## Ba2GeO2Te2 (P21/m)
DFT-PBEsol results
ΔHf: -1.77 eV/atom